Calculated properties

Within hybrid DFT (HSE06), the (11-20) facet of CrZrCN (No. 160) (7.9 Å film) (remark: not the ground state) is found to have a net magnetic moment μ of 0.36 μ_B/atom.
Within rVV10, a two-dimensional crystal of Na2TcI6 (No. 148) (1 layer) is found to have a work function φ of 5.81 eV.
Measurements on undoped Na2Ga2GeS6 (orthorhombic, Fdd2) find a band gap of 3.29 eV. Within DFT (LDA), a Pb-on-Ge substitution in Na2Ga2GeS6 (No. 43) (1 in 4) is found to have a calculated largest gap near EF of 1.752 eV and a calculated highest occupied to lowest unoccupied eigenvalue gap of 1.752 eV.
The (010) facet of NbCoP (No. 62) (5.4 Å film) was studied in vdW-DF-cx (remark: doubtful: it includes the strain energy of another functional's geometry), where its surface energy per unit area equals 3.08 J m⁻².
Within r²SCAN+rVV10, a Hg-on-Li substitution in ilmenite lithium metaniobate (1 in 8) is found to have a total spin moment per cell of 1 Bohr magnetons and a largest local magnetic moment (spin contribution) of 0.205 Bohr magnetons.
Within r²SCAN+D3(BJ), LaYMg6 (P4/mmm) is found to have an atomic volume of 24.8 Å³ per atom.
A Ga-on-Si substitution in CuInSiSe4 (No. 82) (1 in 5) was studied in hybrid DFT (HSE06), where its calculated largest gap near EF equals 2.058 eV and its calculated highest occupied to lowest unoccupied eigenvalue gap equals 0.000 eV.
Within r²SCAN+D3(BJ)-ATM, a F-on-S substitution in WMoSSe3 (No. 160) (1 in 4) (remark: doubtful) is found to have a total spin moment per cell of 0.125 Bohr magnetons and a largest local magnetic moment (spin contribution) of 0.043 Bohr magnetons.
Within hybrid DFT (HSE06), a thin (110)-oriented layer of W2IrRh (about 8 Å thick, with Cu for the outermost Rh) is found to have an electronic density of states near the Fermi level (within about 0.2 eV) of 0.557 states/eV per atom.
The (100) facet of CaAl2Se4 (No. 97) (14.9 Å film) was studied in DFT (PBEsol), where its ionization potential (IP) equals 6.14 eV.
Zr6FeCo5 (No. 65) was studied in DFT (PBEsol), where its electronic density of states near the Fermi level (within about 0.4 eV) equals 0.923 states/eV per atom, its spin polarisation of the electronic states near the Fermi level equals 7.30 %, its polycrystalline shear modulus in the Voigt-Reuss-Hill approximation equals 46.07 GPa, its polycrystalline Young's modulus (Hill) equals 125.1 GPa, its largest local magnetic moment (spin contribution) equals 0.894 Bohr magnetons and its VRH Poisson's ratio equals 0.357.
Within DFT (PBEsol), an Al-on-B substitution in Sc2VIr5B2 (No. 127) (1 in 8) is found to have an electronic density of states near the Fermi level (within about 0.4 eV) of 0.538 states/eV per atom and a largest local magnetic moment (spin contribution) of 0.000 Bohr magnetons.